quartz (SiO2) (P3221, trigonal), complex of substitutional phosphorus on the silicon site and a fluorine interstitial, charge +1, C1 symmetry; PBEsol at r²SCAN's lattice; mean separation of the defect's phosphorus atom from 4 neighbouring oxygen atoms 1.537 angstrom; F-Si bond distance at the defect site 1.673 angstrom
hafnon (HfSiO4), complex of substitutional phosphorus on the silicon site and a hafnium vacancy defect, charge -1, C1 symmetry; PBEsol at r²SCAN's lattice (remark: further local modes may be missing); mean separation of the defect's phosphorus atom from 4 neighbouring oxygen atoms 1.551 angstrom; O-O bond distance at the defect site 1.476 angstrom